* bare W(110), C atom (in CH3; bonded to 3 H, and to 3 W of the surface) of reacted Pt(MeCp)Me3 (split into C8H13Pt (on W) and CH3 (on W)), coverage 0.88 per nm²: PBEsol ΔSCF on r²SCAN+rVV10 geometries (remark: its lab check passed, but had no case like this; other products may be lower) core-level C 1s binding energy (from the Fermi level, calibrated to one measured line) 284.25 eV
* substitutional W on the Si site at the Si-terminated CoSi2(111)/β-Si3N4(0001) coincidence interface, one solute per 0.49 nm² of interface, lattice-matched at 4:1 surface cells with a 0° twist, mismatch strain of -1.2% and -1.2% taken up by Si3N4: DFT (r2SCAN) (remark: this method missed its lab check; an idealized interface, with no sites tried inside the Si3N4; the fracture surfaces are metastable) Rice-Wang change in the work of separation per solute atom (negative if embrittling) (solute on the CoSi2 fracture surface) -0.28 eV, change in the work of separation per area (solute on the CoSi2 fracture surface) -0.09 J/m²